{"formula": "C", "sg": "Fd-3m", "xc": "PBE0", "transverse optical phonon frequency at the Γ point [cm^-1]": 1375, "ωLO(Γ) [cm^-1]": 1375, "expt.": "zone-centre TO phonon = 1332 cm⁻¹ (diamond, 300 K, Raman), zone-centre LO phonon = 39.9 THz (diamond, 300 K, degenerate TO/LO mode, Raman spectroscopy)"}
{"formula": "rock-salt PbTe", "sg": "Fm-3m", "xc": "revPBE+D3", "transverse optical phonon frequency at the Γ point [cm^-1]": 53.9, "expt.": "zone-centre TO phonon = 32.2 cm⁻¹ (300 K)"}
{"formula": "orthorhombic PdSe2", "sg": "Pbca", "xc": "BLYP", "remark": "it relaxed far from the starting structure; the highest polar mode's", "transverse optical phonon frequency at the Γ point [cm^-1]": 227}
{"formula": "berndtite (tin disulfide)", "sg": "P-3m1, #164", "xc": "RPBE", "remark": "it relaxed far from the starting structure; the highest polar mode's", "transverse optical phonon frequency at the Γ point [cm^-1]": 330}
{"formula": "cubic aluminum antimonide (AlSb)", "sg": "F-43m, #216", "xc": "revPBE", "transverse optical phonon frequency at the Γ point [cm^-1]": 300, "expt.": "zone-centre TO phonon = 318.8 cm⁻¹ (zincblende, 300 K, infrared reflection or Raman)"}
{"formula": "rhombohedral chromium tribromide (CrBr3)", "sg": "R-3, #148", "xc": "PBE", "remark": "the highest polar mode's", "transverse optical phonon frequency at the Γ point [cm^-1]": 290}
{"formula": "chalcopyrite copper gallium sulfide", "xc": "BLYP", "remark": "the highest polar mode's", "transverse optical phonon frequency at the Γ point [cm^-1]": 315}
{"formula": "kyawthuite (BiSbO4)", "sg": "C2/c", "xc": "BLYP", "remark": "the highest polar mode's", "transverse optical phonon frequency at the Γ point [cm^-1]": 617}
{"formula": "α-tin", "sg": "Fd-3m, #227", "xc": "optB88-vdW", "transverse optical phonon frequency at the Γ point [cm^-1]": 173, "ωLO(Γ) [cm^-1]": 173, "expt.": "zone-centre TO phonon = 6 THz, or 200 cm⁻¹ (α, 90 K, inelastic neutron scattering), zone-centre LO phonon = 197 cm⁻¹ (α-Sn, diamond structure, degenerate with TO)"}
{"formula": "CsCl-type thallium(I) chloride", "xc": "HSE06+D3", "remark": "D3 may have made this false", "transverse optical phonon frequency at the Γ point [cm^-1]": 55.7, "expt.": "zone-centre TO phonon = 63 cm⁻¹ (infrared reflectivity oscillator fit)"}
{"formula": "cubic copper(I) nitride", "xc": "r2SCAN", "remark": "the highest polar mode's", "transverse optical phonon frequency at the Γ point [cm^-1]": 668}
{"formula": "zinc-blende indium arsenide", "xc": "r2SCAN", "transverse optical phonon frequency at the Γ point [cm^-1]": 210, "expt.": "zone-centre TO phonon = 27 meV (zincblende)"}
{"formula": "wurtzite gallium nitride", "sg": "P6_3mc, #186", "xc": "RPBE", "remark": "the highest polar mode's", "transverse optical phonon frequency at the Γ point [cm^-1]": 511, "expt.": "zone-centre TO phonon = 66.1 meV (wurtzite, A1 (TO parallel))"}
{"formula": "rock-salt rubidium bromide", "sg": "Fm-3m, #225", "xc": "r2SCAN", "transverse optical phonon frequency at the Γ point [cm^-1]": 88.1, "expt.": "zone-centre TO phonon = 88 cm⁻¹ (infrared reflectivity oscillator fit)"}
{"formula": "monoclinic potassium lead chloride (KPb2Cl5)", "sg": "P2_1/c, #14", "xc": "PBE+D3", "remark": "it relaxed far from the starting structure; the highest polar mode's", "transverse optical phonon frequency at the Γ point [cm^-1]": 213}
{"formula": "alpha-cesium chloride", "sg": "Pm-3m, #221", "xc": "LDA", "transverse optical phonon frequency at the Γ point [cm^-1]": 111, "expt.": "zone-centre TO phonon = 101 cm⁻¹ (table mostly at 300 K)"}
{"formula": "rhombohedral cuprous chromite (CuCrO2)", "sg": "R-3m, #166", "xc": "r2SCAN+rVV10", "remark": "the highest polar mode's", "transverse optical phonon frequency at the Γ point [cm^-1]": 698}
{"formula": "rock-salt silver(I) fluoride", "sg": "Fm-3m, #225", "xc": "BLYP", "transverse optical phonon frequency at the Γ point [cm^-1]": 141, "expt.": "zone-centre TO phonon = 176 cm⁻¹ (low temperature)"}
{"formula": "wulfenite (lead molybdate)", "sg": "I4_1/a, #88", "xc": "PBE0", "remark": "the highest polar mode's", "transverse optical phonon frequency at the Γ point [cm^-1]": 783}
{"formula": "scheelite-type calcium molybdate", "sg": "I4_1/a, #88", "xc": "revPBE", "remark": "the highest polar mode's", "transverse optical phonon frequency at the Γ point [cm^-1]": 767}
{"formula": "rhombohedral cobalt(II) titanate (CoTiO3)", "sg": "R-3, #148", "xc": "revPBE+D3", "remark": "D3 may have made this false; the highest polar mode's", "transverse optical phonon frequency at the Γ point [cm^-1]": 639}
{"formula": "cubic europium(II) fluoride (EuF2)", "sg": "Fm-3m, #225", "xc": "optB86b-vdW", "transverse optical phonon frequency at the Γ point [cm^-1]": 175, "expt.": "zone-centre TO phonon = 194 cm⁻¹ (fluorite, infrared-active F1u mode)"}
{"formula": "scheelite calcium tungstate", "xc": "r2SCAN+D3", "remark": "the highest polar mode's", "transverse optical phonon frequency at the Γ point [cm^-1]": 797}
{"formula": "rock-salt calcium selenide", "xc": "PET-MAD, harmonic, on a structure that the potential relaxed and DFT didn't", "transverse optical phonon frequency at the Γ point [cm^-1]": 178, "expt.": "zone-centre TO phonon = 168 cm⁻¹"}